First-principles data

alpha-quartz SiO2 (space group P3221), Ga on Si's site, charge +1, spin 1, about C1 symmetry, nucleus: O with 2 Si at 1.59 to 1.64 Å, 2.48 Å from the atom with the most spin by HSE06 (remark: HSE06, which gave the structure, may spread the hole too far; the sign means little, as η is near 1) -> eQV_zz/h at the ¹⁷O nucleus -4.85 MHz, quadrupolar asymmetry parameter η_Q 0.97
monoclinic HfO2, Mo-on-Hf substitution, charge -3, spin 1/2, about C1 symmetry, nucleus: O with 2 Hf at 1.99 to 2.08 Å and 1 Mo at 2.21 Å, 2.21 Å from the atom with the most spin by r2SCAN on HSE06 geometries (remark: this charge is never the stable one) -> eQV_zz/h at the ¹⁷O nucleus -1.80 MHz, net unpaired spin inside the atomic Voronoi polyhedron 0.018 electrons